cubic LiMoFeAl in No. 216 by r2SCAN meta-GGA => E$_f$ -0.04 eV atom⁻¹
monoclinic Zr$_2$NiGeSi in No. 12 by r2SCAN meta-GGA => E$_f$ -0.92 eV atom⁻¹
tetragonal Fe$_2$MnAl in No. 107 by r2SCAN meta-GGA => E$_f$ -0.10 eV atom⁻¹
hexagonal NaZn$_5$ in No. 191 by r2SCAN meta-GGA => E$_f$ -0.07 eV atom⁻¹
triclinic AgInSn in No. 1 by r2SCAN meta-GGA => E$_f$ 0.06 eV atom⁻¹
triclinic MnNb$_3$(PO$_4$)$_6$ in No. 1 by r2SCAN+U => E$_f$ -2.64 eV atom⁻¹
monoclinic SrSnBr$_4$ in No. 10 by r2SCAN+rVV10 => E$_f$ -1.57 eV atom⁻¹
orthorhombic LaCuGa$_2$ in No. 63 by r2SCAN meta-GGA => E$_f$ -0.51 eV atom⁻¹
orthorhombic IrF$_6$ (iridium hexafluoride) in No. 62 by r2SCAN+rVV10 => E$_f$ -1.65 eV atom⁻¹ [observed: formation enthalpy -580 kJ/mol, or -0.859 eV/atom (orthorhombic)]
tetragonal Zr$_2$PdAu in No. 123 by r2SCAN meta-GGA => E$_f$ -0.55 eV atom⁻¹
tetragonal CeTiGe in No. 139 by r2SCAN meta-GGA => E$_f$ -0.72 eV atom⁻¹
TiMnCo2Pt2Al2 in P-4m2 by r2SCAN meta-GGA => E$_f$ -0.79 eV atom⁻¹